Task: estimate the r2SCAN+rVV10 result for the reaction Si-H* + Hf(MeCp)2Me(OMe) → Si-Hf(MeCp)2(OMe)* + CH4 (ligand exchange on a hydrogen-ended surface) on 2×1-reconstructed Si(100) with each dimer atom terminated by one H (1.18 nm² simulation cell).
Answer: length of the new Hf-Si bond in the product 2.87 Å

Task: estimate the r2SCAN+rVV10 result for the reaction Si-H* + Hf(NEtMe)4 → Si-Hf(NEtMe)3* + HNEtMe (ligand exchange on a hydrogen-ended surface) on Si0.5Ge0.5(100)-(2×1), with one H on each dimer atom (1.22 nm² cell) (remark: one random arrangement of the alloy).
Answer: length of the new Hf-Si bond in the product 2.80 Å